Simulation summary

Formula & Symmetry & System & Theory & E_strain [meV/atom] & Mean in-plane normal stress in the tension-positive convention [GPa] \\
\hline
GaAlCdSe3Te & P1, triclinic & -1.5% biaxial strain in the (100) plane & DFT (LDA) & 2.900 & -1.205 \\
ordered Mo0.25W0.75 & Immm, orthorhombic & -1% biaxial strain in the (010) plane & PET-OMat-S (machine-learned potential) & 5.226 & -5.238 \\